Calculated properties

When a (10-10)-oriented Cs₂KI₃ surface (space group P-3m1, #164) (13.6 Å thick) is calculated with hybrid DFT (HSE06), the calculated smallest direct gap is 3.990 eV.
We ran PBEsol+DMFT on a (110)-oriented RuIr₃ surface (space group P4/mmm, #123) (3.8 Å thick) and found that its calculated band gap is 0.00 eV.
When the (0001) surface of Fe3Pt (space group P63/mmc) (10.6 Å film) is calculated with MEAM (force field), the surface energy is 2.32 J/m2.
When a neutral gallium vacancy (4-fold site) in Ba₂Sr₃InGa₅ (space group P-6m2, #187) (33-atom supercell) is calculated with DFT (r2SCAN), the density of states within about 0.4 eV of the Fermi level is 0.567 states/eV per atom.
We ran PET-MAD-S 1.6 (machine-learned potential) on RbAlF₂Cl₂ (space group P4/mmm, #123) and found that its shear modulus (Hill average) is 37.18 GPa, its Young's modulus (Hill average) is 91.33 GPa, its elastic constant C11 is 132.8 GPa, its elastic constant C12 is 21.49 GPa, its elastic constant C13 is 29.31 GPa and its elastic constant C33 is 85.74 GPa.
When a (110)-oriented Zr₂Ru₃PdSi₃ surface (space group Amm2, #38) (7.1 Å thick) is calculated with r2SCAN+SOC (remark: doubtful: it includes the strain energy of another functional's geometry), the surface energy is 2.13 J/m2.
When ordered In₀.₂Ga₀.₈As₀.₂Sb₀.₈ (space group Imm2, #44) is calculated with hybrid DFT (HSE06), the volume is 28.8 Å³/atom.
When RuCuAl₃ (space group I4mm, #107) is calculated with MACE-MPA-0 (machine-learned potential), the bulk modulus is 155 GPa.
We ran DFT (r2SCAN) on sulfur-site nitrogen (next to 2 Mo and 1 W) in a sheet of ordered W₀.₅Mo₀.₅SSe (1/12 substitution) (remark: doubtful) and found that its ionization energy is 5.08 eV.
When silicon-site aluminum in TiNi₂Si₂ (space group I4/mmm, #139) (Al doping level: 10%) is calculated with hybrid DFT (HSE06), the density of states within about 0.4 eV of the Fermi level is 0.510 states/eV per atom.
We ran DFT (r2SCAN) on neutral antisite palladium on the platinum sublattice (site 3 of 4) in Ti₂PtPdGe₂ (space group Pm, #6) (48-atom supercell) and found that its mean outward shift of the defect site's first shell of neighbours is -0.009 Å and its largest shift of a host atom is 0.013 Å.
When a (110)-oriented MgPtPdAl surface (space group F-43m, #216) (17.4 Å thick) is calculated with r2SCAN+SOC, the work function is 4.46 eV.
We ran r2SCAN+SOC on Au₄Pd₃ (space group Immm, #71) and found that its density of states within about 0.4 eV of the Fermi level is 0.627 states/eV per atom.
When a (111)-oriented IrRh₃ surface (space group Pm-3m, #221) (4.4 Å thick) is calculated with optB88-vdW, the density of states within about 0.2 eV of the Fermi level is 1.601 states/eV per atom.
We ran DFT-LDA on InGa₂NAs₂ (space group Imm2, #44) and found that its formation energy is -0.16 eV/atom.
When germanium-site arsenic (site 1 of 3) in ordered Si₀.₅Ge₀.₅ (space group P3m1, #156) (1/12 substitution) is calculated with DFT (r2SCAN), the substitution energy is 0.57 eV.